Calculated properties

According to PBEsol on rescaled r²SCAN geometries (VASP), As on Ge's site at the extrinsic stacking fault on (111) in Ge (Fd-3m) (charge 0, with its carrier, as in a heavily doped crystal, relative to its site in the bulk) (remark: not checked against measurements) has a site energy (1.2 Å from the fault's middle, in cubic stacking) of 0.008 eV, a site energy (2.0 Å from the fault's middle, in hexagonal stacking) of -0.023 eV and a site energy (4.5 Å from the fault's middle, in hexagonal stacking) of -0.033 eV. According to HSE06 on r²SCAN geometries (VASP), Na_i at the (0001) triple Shockley SF (5,3) in silicon carbide (SiC) (P63mc, hexagonal) (polytype 4H, Zhdanov indices listed towards the silicon face, defect charge +1, with respect to its most favourable bulk site on whichever side of the polar fault is lower in energy) (remark: not checked against measurements; uncertain by about 0.01 eV from the potential step across the fault) has a site energy (2.2 Å from the fault's middle towards the anion face, beside 4 C) of 1.513 eV and a site energy (2.5 Å from the fault's middle towards the cation face, beside 3 C and 3 Si) of 0.193 eV. At the PBEsol on rescaled r²SCAN geometries (VASP) level, an interstitial hydrogen atom at an extrinsic-type stacking fault lying in the (111) plane of silicon (Si) (Fd-3m, cubic) (q = +1, with respect to the lowest-energy site in the bulk) (remark: not checked against measurements) shows a site energy (1.6 Å from the fault's middle, beside 2 Si) of 0.003 eV and a site energy (3.1 Å from the fault's middle, beside 2 Si) of -0.051 eV. At the HSE06 on r²SCAN geometries (VASP) level, C on Ga's site at the coherent twin boundary on (111) in GaAs (F-43m) (a rotation twin, charge +1, relative to its site in the bulk on the polar fault's lower-energy side) (remark: not checked against measurements; uncertain by about 0.005 eV from the potential step across the fault) shows a site energy (1.2 Å from the fault's middle towards the anion face, in hexagonal stacking) of 0.026 eV and a site energy (2.0 Å from the fault's middle towards the cation face, in cubic stacking) of -0.037 eV.